Simulation summary

ordered Li3SbSe1.5S1.5 in P1, #1; WC (remark: doubtful: it includes the strain energy of another functional's geometry); energy of mixing from Li3SbS3 and Li3SbSe3 in the R-3 structure: 4.175 meV/atom